## orthorhombic Ti₃WGe₈ in Amm2, #38
r²SCAN results
density of states N(E) averaged over approximately E_F ± 0.4 eV: 0.521 states/eV per atom

## Al3B5Sb8 in P3m1
r²SCAN results
density of states N(E) averaged over approximately E_F ± 0.4 eV: 0.345 states/eV per atom

## monoclinic HfZrN₂ in C2/m, #12, on the lattice of HfTiN2
r²SCAN results
density of states N(E) averaged over approximately E_F ± 0.4 eV: 0.270 states/eV per atom

## orthorhombic TaVO₅ in Cmmm, #65
r²SCAN results
density of states N(E) averaged over approximately E_F ± 0.4 eV: 0.105 states/eV per atom

## simple cubic elemental tin
GGA-PBE results
density of states N(E) averaged over approximately E_F ± 0.4 eV: 0.581 states/eV per atom

## cubic NiCo₂Se₄ in Fd3̄m, #227, on the lattice of NiCo2S4
GGA-PBE results
density of states N(E) averaged over approximately E_F ± 0.4 eV: 0.330 states/eV per atom

## PtCrO2 in C2/m
GGA-PBE results
density of states N(E) averaged over approximately E_F ± 0.4 eV: 0.182 states/eV per atom
largest single-site spin moment (m_max): 2.566 μB

## PtSi5C5Sn in P3m1
rSCAN results
density of states N(E) averaged over approximately E_F ± 0.4 eV: 0.106 states/eV per atom

## orthorhombic TiVW₂N₂ in C222₁, #20
WC results
density of states N(E) averaged over approximately E_F ± 0.4 eV: 0.442 states/eV per atom

## Ti3MoS8 in P-6m2, on the lattice of W3MoS8
DFT-LDA results
density of states N(E) averaged over approximately E_F ± 0.4 eV: 0.303 states/eV per atom

## As4SeO in Pc, at 4 GPa
DFT-LDA results
density of states N(E) averaged over approximately E_F ± 0.4 eV: 0.302 states/eV per atom

## orthorhombic Ca₄Mg₇Zn in Amm2, #38, +2% biaxial strain in the (001) plane, other dimensions held
DFT-LDA results
density of states N(E) averaged over approximately E_F ± 0.4 eV: 0.664 states/eV per atom
average in-plane normal stress (+ tensile, − compressive): 1.669 GPa

## CoNi in Imma
DFT-LDA results
density of states N(E) averaged over approximately E_F ± 0.4 eV: 1.269 states/eV per atom
spin polarization around the Fermi energy: -59.62 %
largest single-site spin moment (m_max): 1.623 μB
lab value: CoNi (Fm-3m): ordered moment 1.8 μB (for Co, neutron diffraction)

## monoclinic W₂GeSi₃ in P2/m, #10, +1.12% shear strain between [001] and [010]
r²SCAN results
density of states N(E) averaged over approximately E_F ± 0.4 eV: 0.124 states/eV per atom
E(ε) − E(0): 0.933 meV per atom
shearing stress: 1.905 GPa

## tetragonal Al₂Mo in P4/mmm, #123
GGA-PBE results
density of states N(E) averaged over approximately E_F ± 0.4 eV: 0.460 states/eV per atom
polarization-averaged intraband plasma energy: 3.803 eV
ħω_p,ab: 3.865 eV
c-axis Drude plasma frequency: 3.676 eV
directionally averaged resistivity–mean free path product: 15.65 10⁻¹⁶ Ω m²
in-plane ρλ product: 15.41 10⁻¹⁶ Ω m²

## orthorhombic In₂TeP in Ama2, #40
DFT-LDA results
density of states N(E) averaged over approximately E_F ± 0.4 eV: 0.274 states/eV per atom

## W5Mo2C7 in Cm, +3.6% uniaxial strain along [001]
r²SCAN results
density of states N(E) averaged over approximately E_F ± 0.4 eV: 0.164 states/eV per atom
E(ε) − E(0): 26.40 meV per atom
tension-positive uniaxial stress: 21.97 GPa

## monoclinic PbGe₅ in C2/m, #12
WC results
density of states N(E) averaged over approximately E_F ± 0.4 eV: 0.189 states/eV per atom

## tetragonal PdAu in I4/mmm, #139
WC results
remark: doubtful: the average over energy may be far from the value at the Fermi level itself, and can even change the other way
density of states N(E) averaged over approximately E_F ± 0.4 eV: 0.759 states/eV per atom

## trigonal TaSi₂C₃ in P3m1, #156
optB88-vdW results
density of states N(E) averaged over approximately E_F ± 0.4 eV: 0.211 states/eV per atom

## cubic Ba₄As₃ in I4̄3d, #220, -4.5% uniaxial strain along [001]
r²SCAN results
density of states N(E) averaged over approximately E_F ± 0.4 eV: 0.629 states/eV per atom

## hexagonal ReSeS (rhenium selenide sulfide) in P6̄m2, #187, on the lattice of WSeS
PBE+D3(BJ) results
density of states N(E) averaged over approximately E_F ± 0.4 eV: 0.776 states/eV per atom
spin polarization around the Fermi energy: 6.33 %
largest single-site spin moment (m_max): 0.449 μB

## trigonal W₂MoReSe₈ in P3m1, #156, at 4 GPa
GGA-PBE results
density of states N(E) averaged over approximately E_F ± 0.4 eV: 0.245 states/eV per atom
largest single-site spin moment (m_max): 0.000 μB

## monoclinic Ta₃Nb₂VN₆ in Pm, #6, -3% biaxial strain in the (100) plane, other dimensions held
GGA-PBE results
density of states N(E) averaged over approximately E_F ± 0.4 eV: 0.116 states/eV per atom
E(ε) − E(0): 51.79 meV per atom
average in-plane normal stress (+ tensile, − compressive): -27.73 GPa

## orthorhombic NbWV₂O₈ in Cmm2, #35, +2.4% biaxial strain in the (100) plane
LAK results
density of states N(E) averaged over approximately E_F ± 0.4 eV: 0.186 states/eV per atom
spin polarization around the Fermi energy: 47.58 %
largest single-site spin moment (m_max): 1.751 μB

## orthorhombic Ag₂In in Pmm2, #25, -1.2% biaxial strain in the (100) plane
GGA-PBE results
density of states N(E) averaged over approximately E_F ± 0.4 eV: 0.307 states/eV per atom
average in-plane normal stress (+ tensile, − compressive): -1.218 GPa

## TiSn3Se8 in Cmmm, at 1 GPa
GGA-PBE results
remark: doubtful: the cells may differ in a second way, such as a distortion that only some of them made, so their differences needn't come from the stated change
density of states N(E) averaged over approximately E_F ± 0.4 eV: 0.516 states/eV per atom

## trigonal Pb₂Si₆CGe₇ in P3m1, #156, at 1 GPa
GGA-PBEsol results
density of states N(E) averaged over approximately E_F ± 0.4 eV: 0.210 states/eV per atom

## trigonal Hf₂SSeTe₂ in P3m1, #156, P3m1 order with 40% unlike pairs
r²SCAN+rVV10 results
density of states N(E) averaged over approximately E_F ± 0.4 eV: 0.169 states/eV per atom

## tetragonal La₂NiIn₅Ga₅ in I4̄m2, #119, -0.8% biaxial strain in the (001) plane
r²SCAN results
density of states N(E) averaged over approximately E_F ± 0.4 eV: 0.334 states/eV per atom

## trigonal Ti₂WMoS₈ in P3m1, #156
PBE+D3(BJ) results
density of states N(E) averaged over approximately E_F ± 0.4 eV: 0.198 states/eV per atom

## Hf3TiW8 in R3m, +1.6% uniaxial strain along [0001]
r²SCAN results
density of states N(E) averaged over approximately E_F ± 0.4 eV: 0.426 states/eV per atom